DFT results

1. Ca$_{2}$LaAg$_{2}$In$_{7}$ (space group R$\bar{3}$m, #166): r2SCAN-L DOS within ~0.4 eV of E$_{F}$ 0.437 states/eV per atom